OH-terminated amorphous SiO2 (4.1 OH nm⁻²), reaction O-H* + LaCp3 → O-La(C5H5)2* + CpH (LaCp3 = tris(cyclopentadienyl)lanthanum), A = 1.45 nm², P = 10 Pa; transition-state theory on HSE06-D3(BJ)//r²SCAN+rVV10 (remark: r2SCAN+rVV10 missed its lab check on sticking probabilities; one patch of a glass that a learned potential made; the slab has a lower form); Arrhenius activation energy referenced to the adsorbed state at 250 °C 0.67 eV; decadic logarithm of the rate coefficient in s⁻¹ for reaction out of the adsorbed state at 250 °C 6.0; log10 of the rate constant of the reverse reaction in s⁻¹ at 250 °C 4.9; log10 of the probability of reaction per gas-surface collision at 250 °C 0.0
a single Cu adatom on Co(0001) with Al in a quarter of its top layer; r²SCAN+rVV10 (remark: not checked against measurements; the added element's arrangement is assumed); adatom migration barrier for hopping in the most favorable direction 0.416 eV
β-Si3N4(0001) with 6.0 NH2 and 6.0 NH per nm², reaction N-SiH2(NEt2)* + N → N-SiH2(NEtCHMe)* + NH (hydrogen abstraction by a radical; following N-H* + SiH2(NEt2)2 → N-SiH2(NEt2)* + HNEt2; the grafted Si is bonded to one NH of the surface), 1.50 nm² cell; RPBE//r²SCAN+rVV10 (remark: not checked against measurements); intrinsic activation energy (adsorbed state to transition state) 0.28 eV; transition-state energy relative to the separated reactants 0.26 eV; reverse barrier from the adsorbed products 0.22 eV; overall barrier for reaction and desorption, taken as the largest uphill energy difference from any earlier to any later state 0.28 eV
bare Cu(111), HfCl4 adsorbed on a full inhibitor layer of trichloro(propyl)silane (bound by Si(nPr)Cl3 → SiC3H7Cl2* + Cl*; 2.0 per nm²), 1.48 nm² cell, gas at 10 Pa; transition-state theory on optB88-vdW//r²SCAN+rVV10 (remark: not checked against measurements; the adsorbed precursor has a lower state, perhaps behind a barrier; with estimated vibrations); log10 θ_mol,eq (fractional, non-reactive) at 250 °C -7.9
gaseous MoCl4I, name: tetrachloroiodomolybdenum; ωB97M-V//ωB97X-D3(BJ); Mo 4d contribution to the orbital from which the electron is removed in vertical ionisation 60 %; Cl 3p contribution to the orbital from which the electron is removed in vertical ionisation 28 %; I 5p contribution to the orbital from which the electron is removed in vertical ionisation 10 %; hole-orbital RMS radius (vertical ionisation) 1.8 Å
(Zn, Mo)-codoped GaN in the rocksalt structure (12.5% and 4.17% of cation sites, respectively), relaxed lattice parameters and positions (zero stress), one Ga40Zn6Mo2N48 SQS, no configurational averaging; DFT-LDA (remark: the same calculation in r2SCAN+rVV10 missed its lab check); energy relative to the wurtzite phase 725.4 meV per formula unit
the reaction Ir(EtCp)(cod)* → Ir(cyclo[C(CHCH3)CHCHCHCH])(cod)* + H* on Ir(111) precovered with 1.2 (EtCp) per nm², 1.61 nm² cell, cod: 1,5-cyclooctadiene; rev-vdW-DF2 (remark: this method missed its lab check on clean surfaces' barriers; the barrier may be too high, as the path starts above the reactants' lowest state; any barrier to entering the layer is left out); transition-state energy referenced to the vapour-phase reactant -0.39 eV
dissociative electron attachment to gas-phase SiF4(NH3) yielding F⁻ and SiF3(NH3); PBE0-D3(BJ)//ωB97X-D3(BJ) (remark: not checked against measurements); thermochemical threshold at 0 K 3.37 eV
gas-phase dissociative ionization e⁻ + Nb(OEt)4 → Nb(OEt)3 + OEt⁺ (rearranged) + 2 e⁻; B2GP-PLYP-D3(BJ)//ωB97X-D3(BJ) (remark: not checked against measurements); thermochemical threshold at 0 K 10.16 eV
clean (110) surface of molybdenum, surface Mo atom (bonded to 10 Mo, and to Mo of the adsorbate; 0.1 Å below the adsorbate-free surface's top heavy atom; one of 2 alike) beside the adsorbed product of the step MoCl3* → MoCl2* + Cl* (earlier: MoCl5 dissociates at its bond to Cl, then the fragment gives Cl to the face), θ = 0.89 nm⁻²; r²SCAN ΔSCF on r²SCAN+rVV10 geometries (remark: its lab check passed, but had no case like this; the product may have lower forms); binding energy of the Mo 3d5/2 photoemission line (zero at the Fermi level, calibrated using one measured line) 227.44 eV; Mo 3d5/2 BE shift from the substrate signal -0.45 eV; initial-state Mo 3d5/2 chemical shift referenced to the substrate signal -0.52 eV; final-state relaxation term in BE(Mo 3d5/2) − BE(substrate Mo 3d5/2) 0.07 eV
cluster of 4 Cu atoms on freestanding single-layer MoS2 with one S vacancy per 16 top-layer S sites, most stable cluster geometry obtained, surface reaction not included; rev-vdW-DF2 (remark: the same calculation in r2SCAN+rVV10 missed its lab check); per-atom energy with the bulk metal as zero 0.95 eV; Eb = (E_slab + n E_atom − E_cluster/slab)/n 2.65 eV
CH3CH2CH2CH2 on the mixed aluminum/nickel-terminated NiAl (110) surface; rev-vdW-DF2 (remark: this method missed its lab check); ΔE_form (ref. CH4(g) and H2(g)) 2.64 eV